Calculated properties

- MnFe2Ge, thin (110)-oriented layer, ~8 Å thick, outermost Fe replaced by Co: PBEsol WF 4.78 eV
- Ti3CuZn2 (space group #123), (110) facet, film 3.9 angstroms in thickness: N12 WF 3.49 eV
- RuCo4Ni3 (space group #25), (110) facet, film 10.1 angstroms in thickness: PBEsol WF 5.17 eV
- BaPd2Al5 (space group Immm), (010) surface, 11.0 Å film: PBEsol WF 3.65 eV
- PtAgCu5Al (space group R3m), (11-20) surface, 4.2 Å film: vdW-DF-C09 WF 4.63 eV
- Ti2PtSi2 (space group #127), (100) facet, film 9.3 angstroms in thickness: MGGAC WF 4.05 eV
- LaY4Al5 (space group P4/mmm), (110) surface, 10.2 Å film: HSE03+SOC WF 3.15 eV
- MgLaRhGe2 (space group #119), (100) facet, film 10.4 angstroms in thickness: HSE06 WF 3.61 eV
- Mg6AuBi2 (space group P-62m), (10-10) surface, 6.6 Å film: HISS (remark: doubtful) WF 3.95 eV
- AgAl7 (space group #166), (11-20) facet, film 5.7 angstroms in thickness: PBEsol WF 4.25 eV
- PuTe (space group #225), (110) facet, film 4.3 angstroms in thickness: LDA WF 3.61 eV
- Ti2PtNi2 (space group P4/mbm), (100) surface, 13.4 Å film: LDA WF 4.20 eV